DFT results

[PET-MAD-S 1.6 (machine-learned potential)] HfZr5N6 [C2/m], +1.5% uniaxial strain along [001]: cell volume per atom = 12.2 Å³ per atom
[GGA-PBE] Ca₂ZnO₂Cl₂ [I4/mmm]: formation energy per atom = -2.37 eV atom⁻¹
[r²SCAN] CdMnTe₂ [Cmmm]: maximum site-projected spin moment = 4.373 μB
[GGA-PBEsol] AlB2-type tantalum diboride [P6/mmm], (0001) plane strained biaxially by +1.5%: softest optical mode frequency at q = 0 (negative if unstable) = 397.8 1/cm
[DFT-LDA] WMoO₆ [P4/nmm]: formation energy per atom = -2.40 eV atom⁻¹
[PBE+U] LiSrVF₆ [P3̄1c]: cell volume per atom = 14.3 Å³ per atom
[SevenNet-l3i5 (machine-learned potential)] Ag₂Cu₂OS [Cmm2], under uniaxial strain of -1% in the [100] direction (remark: doubtful: it relaxed to a cell whose proportions differ from the given one's by over 8%): E_strained − E_unstrained = 0.120 meV per atom, uniaxial tensile stress (negative in compression) = -0.193 GPa
[r²SCAN] Ga5Al3N8 [P3m1]: theoretical Eg^dir = 2.968 eV
[PBE+D3(BJ)] Hf2ZrSnS8 [P2/m], +2.4% biaxial strain in the (001) plane: maximum distance from Hf to its first-shell neighbors = 2.573 Å, strain perpendicular to the (001) plane = -1.387 %
[r²SCAN] K₂TaNbO₆ [P4/mmm], under uniaxial strain of +2.4% in the [001] direction: cell volume per atom = 12.9 Å³ per atom
[rSCAN] TaTiRu2 [P4/mmm], +4.5% shear strain between [110] and [001] (remark: doubtful): DOS near EF (about ±0.2 eV) = 0.812 states/eV per atom
[GGA-PBEsol] NaBiF₂Br₂ [P4mm], (001) plane strained biaxially by +1%: cell volume per atom = 19.5 Å³ per atom
[PBE+D3(BJ)] V₂SSe₂Te [P3m1]: cell volume per atom = 19.7 Å³ per atom
[GGA-PBEsol] ScYLu₂O₆ [R32]: unit-cell edge length a = 5.681 Å, cell length c = 14.18 Å, ρ = 7.287 g cm⁻³, average distance from each atom to its closest neighbor = 2.076 Å
[r²SCAN] cubic cesium silver antimony bromide: theoretical electronic band gap = 1.11 eV; vs observed: band gap 1.64 eV (double perovskite, indirect)
[r²SCAN] divanadium hydride [I4₁/amd], -3% equibiaxial strain in (001), other strain components zero: DOS near EF (about ±0.4 eV) = 0.621 states/eV per atom, average in-plane stress (σxx + σyy)/2 (tensile > 0) = -16.72 GPa